Simulation summary

r²SCAN gives Al2 Ge1 Mg1 O6 in R3, no. 146 a B0 of 227 GPa.
HSE03 predicts that La1 Pd1 Sr3 in I4mm, no. 107 has a B0 of 17 GPa.
MACE-MPA-0 (machine-learned potential) gives Fe3 Mn1 Pt12 in Im3̄m, no. 229 (remark: not the ground state) a polycrystalline shear modulus in the Voigt-Reuss-Hill approximation of 95.25 GPa, an E_VRH of 252.8 GPa, a stiffness matrix element C11 of 339.2 GPa, a stiffness matrix element C12 of 196.2 GPa, a stiffness matrix element C44 of 115.4 GPa and a polycrystalline Poisson's ratio ν (Hill average) of 0.327.
PBEsol predicts that Ga1 Ni9 Sc2 in P4/mmm, no. 123 has a cell volume per atom of 11.8 Å³/atom.
LDA gives As1 Co1 Pd1 in F4̄3m, no. 216 an E_f of -0.18 eV/atom.
r²SCAN predicts that CaTiP2O8 in C2/m (remark: doubtful) has a conduction-band effective mass of 2.57 m0.
PBEsol predicts that FeCo2B in Pnma (+1% biaxial strain in the (100) plane) has a maximum first-shell bond length around cobalt of 2.031 Å and an out-of-plane strain normal to (100) of -1.377 %.
PET-OMat-S (machine-learned potential) gives hcp Mg in P63/mmc (+1% biaxial strain in the (0001) plane) an energy relative to the unstrained structure of 0.922 meV atom⁻¹ and an average in-plane stress (tensile positive) of 0.637 GPa.
mTASK predicts that TaWCo2 in P21/m has a near-Fermi-level density of states (DOS, window half-width ≈ 0.2 eV) of 0.708 states/eV per atom.
PET-OMat-S (machine-learned potential) predicts that Au2InBi in Pmmm has a polycrystalline shear modulus in the Voigt-Reuss-Hill approximation of 8.11 GPa, an E_VRH of 23.23 GPa, a polycrystalline Poisson's ratio ν (Hill average) of 0.433, a polycrystalline longitudinal elastic wave velocity vl of 2.406 km s⁻¹, a speed of sound (shear waves, polycrystal) of 0.828 km s⁻¹ and a θD^el of 95.61 K.
SCAN+rVV10 gives Mo in P6/mmm, no. 191 a near-Fermi-level density of states (DOS, window half-width ≈ 0.2 eV) of 1.268 states/eV per atom and a mean carrier speed at the Fermi energy of 4.263 10⁵ m/s.
mBEEF predicts that C2 Ca1 Mg1 N4 in R3̄m, no. 166 has a cell volume per atom of 12.9 Å³/atom.
HSE06 predicts that Hf3 N7 Ta4 in C2/m, no. 12 has an E_f of -1.32 eV/atom.
TASK predicts that α-AgGaO2 in R-3m has a conduction-band effective mass of 0.38 m0.
BEEF-vdW gives Cu1 S2 Tl1 in P4̄m2, no. 115 a polycrystalline shear modulus in the Voigt-Reuss-Hill approximation of 19.24 GPa, an E_VRH of 51.23 GPa, a stiffness matrix element C11 of 83.62 GPa, a stiffness matrix element C12 of 25.56 GPa, a stiffness matrix element C13 of 42.99 GPa and a stiffness matrix element C33 of 64.68 GPa.
HSE06 gives Cu2 F8 Mg1 in I422, no. 97 a calculated bandgap energy of 3.53 eV.
MACE-MPA-0 (machine-learned potential) predicts that Ca4SbSe2Cl in I4/mmm (on the lattice of Ca4AsSe2Cl) has a B0 of 52 GPa.
MACE-MPA-0 (machine-learned potential) predicts that Li2 Mg1 Se4 Sn1 in I4̄, no. 82 has a stiffness matrix element C44 of 20.67 GPa, a polycrystalline Poisson's ratio ν (Hill average) of 0.283, a polycrystalline longitudinal elastic wave velocity vl of 3.497 km s⁻¹, a speed of sound (shear waves, polycrystal) of 1.925 km s⁻¹ and a θD^el of 214.2 K.
HSE06+D3(BJ) predicts that C8H6N2O2Te4 in P-1 (at 1.5 GPa) (remark: doubtful) has a calculated bandgap energy of 0.38 eV.
AM05 gives Mg1 Sr4 Te5 in I4/mmm, no. 139 a conduction-band effective mass of 0.23 m0.
HSE12 predicts that Co6 Ge4 Pd1 in P3m1, no. 156 (remark: doubtful) has a cell volume per atom of 13.9 Å³/atom.
LDA gives B2 CoSi a near-Fermi-level density of states (DOS, window half-width ≈ 0.2 eV) of 0.977 states/eV per atom, a mean carrier speed at the Fermi energy of 2.539 10⁵ m/s, an electron spin polarization in an energy window around EF of -40.69 % and a largest atomic spin magnetic moment of 0.335 μ_B.
r²SCAN+rVV10 gives Ca2 Cu3 Ga1 in R3̄m, no. 166 a cell volume per atom of 17.5 Å³/atom.
PBEsol predicts that Au3 Co2 Ti3 in P6̄2m, no. 189 (+3.38% shear deformation between [112̄0] and [0001]) has a near-Fermi-level density of states (DOS, window half-width ≈ 0.2 eV) of 0.757 states/eV per atom, an energy relative to the unstrained structure of 3.259 meV atom⁻¹ and a shear stress of 2.115 GPa.